Simulation summary

monoclinic HfO2 (space group P21/c), phosphorus-for-hafnium substitution, overall spin moment 0 μB when the defect charge is +1, 1 μB when it is 0, metastable arrangement when it is 0; r2SCAN meta-GGA (remark: one charge is never the lowest (negative U); such energies were too low in their lab check); vertical optical transition energy for electron ionization at q = 0 1.43 eV